Calculated properties

HSE gives the (110) facet of MnCo5 (space group P4/mmm, #123) (3.4 Å film) a magnetization M of 2.3 μB/atom.